Computed values

pristine Mo(110), reaction [CHO2]* + Mo(CO)6 → [CHO2]Mo(CO)5* + CO at a full inhibitor layer of HCOOH (bound by HCOOH → CHO2* + ½ H2; 7.2 per nm²), A = 1.54 nm² per cell by r2SCAN+rVV10 -> partial charge of the reacting O atom at the transition state from Bader analysis -1.23 e, partial charge of the reacting Mo atom at the transition state from Bader analysis 1.48 e, partial charge of the reacting C atom at the transition state from Bader analysis 1.13 e